Simulation summary

| compound | functional | remark | ZPE-uncorrected reaction energy (electronic energies only) [eV] | Gibbs reaction energy at 200 °C, all gases at 1 bar each [eV] | Gibbs reaction energy at 300 °C, all gases at 1 bar each [eV] | Gibbs reaction energy at 400 °C, all gases at 1 bar each [eV] |
|---|---|---|---|---|---|---|
| reaction Ru(C2H5)Cp(CO)2(g) + 19/3 O3(g) → Ru(s) + 7 CO2(g) + 2 CO(g) + 5 H2O(g) | RPBE//rev-vdW-DF2 | this method missed its lab check, putting depositions too far uphill | -46.76 | -51.02 | -51.94 | -52.85 |